First-principles data

r2SCAN+rVV10 run on bare InP(110), surface In atom (bonded to 3 P, and to O of the adsorbate; 2.3 Å below the adsorbate-free surface's top heavy atom; one of 2 alike) beside reacted O3 (split into 3 × O (on In and P)), coverage 0.68 per nm² (remark: other products may be lower) finished: shortest In-P bond distance = 2.53 angstrom, longest In–P bond length = 2.54 angstrom, length of the In-O bond to the adsorbed species = 2.11 angstrom